H interstitial in 1:1:1 (In:Ga:Mg) amorphous In-Ga-Mg oxide, mean over O sites bonded to 1 In + 3 Mg
functional: r2SCAN
remark: a learned potential made the glass; not checked against measurements
energy relative to the average O site (charge +1): -0.23 eV

N$_{2}$H$_{4}$* decomposition to 2 NH$_{2}$* on the (111) surface of iridium already carrying 1.9 cyclopentadienyl (Cp) groups per square nanometer, 1.61 nm² cell
functional: optB88-vdW//rev-vdW-DF2
remark: the same calculation in rev-vdW-DF2 missed its lab check on clean surfaces' barriers; the layer has a lower arrangement that the search missed
activation barrier from the adsorbed reactant: 0.40 eV